DFT results

Crystal; Space group; Case; experiment; Theory; Remark; Result
Ti2TlC; P63/mmc; Si substituting for C, 1 in 8; -; DFT-r2SCAN; -; "lattice constant a 3.211 Å; c 14.18 Å; average distance from the impurity site to the 6 nearest atoms 2.351 Å; per-atom volume change ΔV/V_0 3.433 %"
monoclinic ScInS₃; Cc; Sb_S (next to 2 In and 1 Sc), substituted fraction x = 1/18; -; r2SCAN+D3(BJ); -; "lattice constant a 3.891 Å; lattice parameter b 19.52 Å; c 6.316 Å; average distance from the impurity site to the 3 nearest atoms 2.922 Å; per-atom volume change ΔV/V_0 3.184 %"
ScRu2CoGa4; R-3m; Ir substituting for Co, 1 in 4; -; DFT-r2SCAN; -; "lattice constant a 4.258 Å; c 21.72 Å; average distance from the impurity site to the 8 nearest atoms 2.596 Å; per-atom volume change ΔV/V_0 0.865 %"
DyCu4In; F-43m; Ag substituting for In, 1 in 4; -; DFT-PBEsol; doubtful: the run may have ended in a false, metastable or unconverged electronic or spin state; "lattice constant a 7.108 Å; average distance from the impurity site to the 16 nearest atoms 2.957 Å; per-atom volume change ΔV/V_0 -0.869 %"
monoclinic La₂Ag₃Cu₂; C2/m; Au_Ag (11-fold site), substituted fraction x = 1/12; -; DFT-r2SCAN; -; "lattice constant a 10.21 Å; lattice parameter b 4.251 Å; c 6.972 Å; average distance from the impurity site to the 11 nearest atoms 3.096 Å; per-atom volume change ΔV/V_0 -0.089 %"
rhombohedral BaRuIn₃; R-3m; Ag_Ru, substituted fraction x = 1/7; -; DFT-r2SCAN; -; "lattice constant a 7.369 Å; c 8.997 Å; average distance from the impurity site to the 6 nearest atoms 2.677 Å; per-atom volume change ΔV/V_0 1.121 %"
trigonal ordered Mg₀.₅Cd₀.₂₅Zn₀.₂₅O; P3m1; N_O (next to 1 Cd and 3 Zn), substituted fraction x = 1/16; -; DFT-r2SCAN; -; "lattice constant a 3.315 Å; c 10.79 Å; average distance from the impurity site to the 4 nearest atoms 2.012 Å; per-atom volume change ΔV/V_0 -0.297 %"
HfAuAg; P4/nmm; -; -; DFT-r2SCAN; -; "lattice constant a 3.453 Å; c 9.401 Å"
rhombohedral Sc₂AsO; R-3m; Ge_As, substituted fraction x = 1/7; -; DFT-r2SCAN; -; "lattice constant a 3.512 Å; c 17.36 Å; average distance from the impurity site to the 6 nearest atoms 2.611 Å; per-atom volume change ΔV/V_0 0.223 %"
tetragonal HfNbMn₂; P4/mmm; W_Nb, substituted fraction x = 1/8; -; DFT-r2SCAN; -; "lattice constant a 3.087 Å; c 6.205 Å; average distance from the impurity site to the 8 nearest atoms 2.606 Å; per-atom volume change ΔV/V_0 -0.673 %"
monoclinic CdHg₂SeTe₂; C2; Ga_Hg (next to 2 Se and 2 Te), substituted fraction x = 1/10; -; DFT-PBEsol; -; "lattice constant a 6.388 Å; lattice parameter b 18.94 Å; c 4.476 Å; average distance from the impurity site to the 4 nearest atoms 2.586 Å; per-atom volume change ΔV/V_0 -0.697 %"
tetragonal Sr₂Zn₄AlGe₃; P-4m2; -; -; DFT-r2SCAN; -; "lattice constant a 4.295 Å; c 10.88 Å"
tetragonal RhNi₂Al₃; P4/mmm; -; -; DFT-r2SCAN; -; "lattice constant a 2.904 Å; c 8.727 Å; calculated density 6.797 g/cm^3; avg. NN distance r_NN 2.503 Å; shortest interatomic distance 2.490 Å"
tetragonal Cu₂ZnGaTe₄; I-42m; Mn_Cu, substituted fraction x = 1/8; -; DFT-r2SCAN; -; "lattice constant a 5.992 Å; c 12.19 Å; average distance from the impurity site to the 4 nearest atoms 2.691 Å; per-atom volume change ΔV/V_0 1.487 %"
orthorhombic Sr₅Sn₃; Fmmm; Si_Sn (8-fold site), substituted fraction x = 1/12; -; DFT-r2SCAN; -; "lattice constant a 12.10 Å; lattice parameter b 12.11 Å; c 16.43 Å; average distance from the impurity site to the 8 nearest atoms 3.515 Å; per-atom volume change ΔV/V_0 -1.072 %"
monoclinic W₃SnS₄Se₄; Pm; As_S (site 1 of 4), substituted fraction x = 1/8; -; r2SCAN+D3(BJ); -; "lattice constant a 5.997 Å; lattice parameter b 3.330 Å; c 12.45 Å; average distance from the impurity site to the 3 nearest atoms 2.539 Å; per-atom volume change ΔV/V_0 0.017 %"
monoclinic MgCd₅Te₆; P2; Sb_Te (next to 4 Cd), substituted fraction x = 1/12; -; DFT-r2SCAN; -; "lattice constant a 6.505 Å; lattice parameter b 6.502 Å; c 10.44 Å; average distance from the impurity site to the 4 nearest atoms 2.781 Å; per-atom volume change ΔV/V_0 -0.270 %"
monoclinic ordered Bi₂Se₀.₅Te₂.₅; C2/m; -; -; DFT-PBEsol; -; "lattice constant a 19.03 Å; lattice parameter b 4.338 Å; c 8.512 Å; calculated density 7.571 g/cm^3; avg. NN distance r_NN 2.957 Å; conventional unit-cell parameter β 104.2 degrees"
rhombohedral LaFe; R-3m; Sc_La, substituted fraction x = 1/14; -; DFT-PBEsol; -; "lattice constant a 3.928 Å; c 20.90 Å; average distance from the impurity site to the 6 nearest atoms 2.743 Å; per-atom volume change ΔV/V_0 -2.096 %"
tetragonal ordered TaW₀.₈Mo₀.₂; P4/mmm; -; -; DFT-r2SCAN; -; "lattice constant a 3.224 Å; c 16.12 Å"
Sr3In2As4; C2/m; -; -; DFT-HSE06; -; "lattice constant a 14.67 Å; lattice parameter b 4.372 Å; c 11.09 Å; calculated density 4.787 g/cm^3; avg. NN distance r_NN 2.777 Å; conventional unit-cell parameter β 129.4 degrees"
monoclinic NaAsS₂; C2/c; -; NaAsS2 (monoclinic, P21/c): density 2.86 g/cm³ (directly measured density); DFT-HSE06; -; "lattice constant a 7.902 Å; lattice parameter b 8.424 Å; c 6.482 Å; calculated density 2.945 g/cm^3; avg. NN distance r_NN 2.405 Å; conventional unit-cell parameter β 122.1 degrees"
tetragonal Sr₂H₂BrI; P4mm; Cl_Br, substituted fraction x = 1/4; -; DFT-HSE06; -; "lattice constant a 4.228 Å; c 8.165 Å; average distance from the impurity site to the 8 nearest atoms 3.118 Å; per-atom volume change ΔV/V_0 -1.437 %"
monoclinic Ga₂AlAsSb₂; P2; P_Sb (site 3 of 3), substituted fraction x = 1/8; -; DFT-r2SCAN; -; "lattice constant a 5.940 Å; lattice parameter b 5.942 Å; c 9.335 Å; average distance from the impurity site to the 4 nearest atoms 2.409 Å; per-atom volume change ΔV/V_0 -2.962 %"